Simulation summary

delafossite AuAlO2 (R-3m) | revPBE | hole effective mass (harmonic mean over directions): 0.458 m_e